DFT results

Calculations on a Ga atom (bonded to 4 O; 3.36 Å from the defect) at interstitial H (charge -1; as H on metal; nearest metals Zn at 1.6 Å, Zn at 1.8 Å, Zn at 2.6 Å, Ga at 2.9 Å and Ga at 3.4 Å) in non-crystalline In–Ga–Zn oxide with [In]:[Ga]:[Zn] = 1:3:6 with LAK on r2SCAN geometries (remark: such values missed their lab check; a learned potential made the glass; usually not the lowest form at this charge; includes a lasting rearrangement of the glass) yield a C_Q(⁷¹Ga) of -10.6 MHz.
With ωB97M-V//r2SCAN+rVV10, we obtain for the ligand transfer F* + Hhfac → hfac* + HF, which hands hfac to the added Ga atom (originally bonded to 6 F) on GaF₃(011̄2) plus one GaF₃ unit (lateral cell area of 2.01 nm²) (remark: not checked against measurements; a surface atom is also pulled from its site) a ΔE from the most strongly bound state found to the isolated products of 1.35 eV.
Calculations on a supported Sb_3 cluster on bare θ-TaN(0001), Ta-terminated (lowest-energy geometry found, no chemical reaction with the support) with r2SCAN+rVV10 (remark: this method missed its lab check; the program warned about an electronic state; the slab's magnetism may be an artefact) yield an island binding energy per atom with respect to well-separated adatoms (> 0 if bound) of -0.10 eV and a cluster binding energy per atom with respect to atoms in vacuum (> 0 if bound) of 5.00 eV.
With optB86b-vdW on r2SCAN geometries, we obtain for a substitutional Re impurity at the Ti site in tetragonal Ti₂N (space group P4₂/mnm) (remark: not checked against measurements) a dissolution energy of Re with elemental bulk Re and Ti as reference states of 1.74 eV.
Calculations on a Zn atom (bonded to 4 O at 1.84 to 2.05 Å) in amorphous In-Zn oxide (In:Zn = 5:1) (defect-free, quenched sample 4) with r2SCAN with semicore states (remark: such values missed their lab check; a learned potential made the glass) yield a C_Q(⁶⁷Zn) of -25.9 MHz.
With RPBE, we obtain for Ni substituting for Ti at the (131) twin boundary in C54 TiSi2 (one solute atom per 0.73 nm², with a the shortest axis and c the longest) (remark: not checked against measurements) a change in ideal work of separation per segregant atom, Rice-Wang thermodynamic model, segregant remaining at its as-fractured site (negative if embrittling) of -0.36 eV.
Calculations on the reaction Si₂Cl₆* → SiCl₂SiCl₃* + Cl* on Si-terminated IrSi(011) (axes b < a < c) precovered with 5.1 F per nm² (simulation cell of 1.57 nm² in the surface plane) with rev-vdW-DF2 (remark: this method missed its lab check on clean surfaces' barriers; the saddle has no imaginary mode on a rigid slab) yield an activation energy from the adsorbed reactant of 1.40 eV and a transition-state energy relative to the gas-phase reactant of 0.86 eV.
Calculations on Ru(0001) with one Ru atom 2.1 Å below the surface replaced by H (H against the vacancy wall, formation of the vacancy counted) with rev-vdW-DF2 (remark: this method missed its lab check on pure metals) yield a substitutional energy of H in place of Ru (H from ½ H₂ gas, Ru to bulk Ru) of 2.33 eV and a segregation energy ΔE_seg referenced to a like site 4.2 Å beneath the surface (negative values favour this site) of -0.27 eV.
With RPBE//rev-vdW-DF2, we obtain for SiH₄* → SiH₃* + H* on Si-terminated RhSi(011) (MnP type, b < a < c) with 8.8 Cl nm⁻² preadsorbed (simulation cell of 1.58 nm² in the surface plane) (remark: not checked against measurements) a reaction energy at infinite separation of the adsorbed species of -0.27 eV.
With r2SCAN+rVV10, we obtain for the polar Pca2₁ phase of ZrO₂ with 6.25 cat.% Y and 3.12 cat.% Mo (zero stress, one Zr₂₉Y₂MoO₆₄ SQS supercell, coherent switching path through the t-phase) a volume per cation site (TS) of 34.33 Å³ and a calculated energy band gap (at the transition state) of 2.5 eV.
With RPBE//r2SCAN+rVV10, we obtain for the ligand transfer F* + HCOOH → HCOO* + HF, which hands HCOO to a top Zn atom (originally bonded to 5 F) on ZnF₂(110) (lateral cell area of 1.65 nm²) (remark: r2SCAN+rVV10 missed its lab check on barriers; the product has a lower form) an Ea,overall (largest rise from any state to a later one, incl. desorption) of 1.15 eV.
With harmonic transition-state theory on r2SCAN+rVV10//rev-vdW-DF2, we obtain for the reaction AlCl3* → AlCl2* + Cl* on Al/Ni-terminated NiAl(110) precovered with 8.5 CO per nm² (0.94 nm² cell) (remark: the same calculation in rev-vdW-DF2 missed its lab check on clean surfaces' barriers; the barrier may be too high, as the path starts above the reactants' lowest state; the saddle has no imaginary mode on a rigid slab; may be too fast, as any rise to the separated fragments isn't counted) a log₁₀ of the forward rate constant kf (s⁻¹) at 200 °C of 6.5, a log₁₀ of the forward rate constant kf (s⁻¹) at 300 °C of 7.4 and a log₁₀ of the forward rate constant kf (s⁻¹) at 400 °C of 8.1.